Simulation summary

HSE06 + spin-orbit coupling predicts that ZnSe0.25Te0.75/MgS0.375Te0.625 on GaSb(110) has a conduction-band edge of the second layer above that of the first layer of 0.375 eV, a valence-band edge of the first layer above that of the second layer of 0.794 eV, a calculated energy gap of the first layer of 1.607 eV and a calculated energy gap of the second layer of 2.776 eV.
HSE06 + spin-orbit coupling gives gallium arsenide/AlSb<sub>0.0625</sub>As<sub>0.9375</sub>, coherently strained to (001)-oriented GaAs a conduction-band edge of the second layer above that of the first layer of 0.056 eV, a valence-band edge of the first layer above that of the second layer of 0.418 eV, a calculated energy gap of the first layer of 1.304 eV and a calculated energy gap of the second layer of 1.778 eV.